Simulation summary

Compound & Space group & System & Theory & Remark & Result & experiment \\
\hline
GaSbP₂ & Ima2 & - & PBEsol & - & average volume per atom 21.9 A^3/atom & - \\
(100)-oriented Pt₂GeSi surface & Pmn2₁ & film thickness 5.5 Å & SevenNet-0 (machine-learned potential) & - & E_surf 0.92 J m⁻² & - \\
Zr₂N (zirconium nitride) & P4₂/mnm & (001) facet, film thickness 4.9 Å & r²SCAN & - & E_surf 2.30 J m⁻² & - \\
Ti₂MnB₆ (titanium manganese boride) & R3̄m & - & PBE & - & largest normal-mode wavenumber at the simulation cell's Brillouin-zone center 919.5 1/cm; ν_VRH 0.157; aggregate compressional wave velocity VP 10.27 km/s; polycrystalline shear wave velocity 6.550 km/s; Debye temperature ΘD from the average sound velocity 1057 K & - \\
SrPtGe₃ (strontium platinum germanide) & I4mm & - & LDA & - & calculated VBM–CBM gap 0.00 eV & band gap = 0 eV (BaNiSn3 type, a metal, no gap) \\
(112̄0)-oriented wurtzite CdSe surface & - & film thickness 4.3 Å & HSE06@PBE & - & calculated smallest direct gap 2.958 eV & bulk CdSe (α, P63mc): band gap = 1.74 eV (298 K) \\
PtSTe & P3m1 & (11-20) surface, 7.7 Å film & PBE+rVV10L & - & work function Φ 5.09 eV & - \\
CdZnO2 & P3m1 & N substituting for O (next to 3 Cd and 1 Zn), under -2.4% of biaxial strain in the (0001) plane (on the ordered crystal's own axes), 5.56% N & PBE & doubtful & total spin moment per cell 1.074 μB; highest spin moment of any atom 0.644 μB & - \\
MgZnO₂ (magnesium zinc oxide) & Pmm2 & - & PBEsol & - & lattice constant a 3.005 Å; cell parameter along the b axis 4.240 Å; c-axis length 8.992 Å & - \\
TaNbC₂ (tantalum niobium carbide) & P6̄m2 & (112̄0) facet, film thickness 9.3 Å & PET-OMat-S (machine-learned potential) & - & E_surf 1.89 J m⁻² & - \\
NiS (nickel sulfide) & P3̄m1 & Se replacing S, 1 of 18 replaced & PBE & - & lattice constant a 3.464 Å; c-axis length 5.195 Å; average distance from the dopant site to its 6 nearest neighbors 2.477 Å; change in average atomic volume 0.884 % & - \\
(112̄0)-oriented Ni₂AsBi surface & P6̄m2 & film thickness 3.8 Å & PBEsol & - & ⟨dNN⟩ 2.362 Å; film thickness (nucleus to nucleus) 2.858 Å; shortest nearest-neighbor distance 2.295 Å & - \\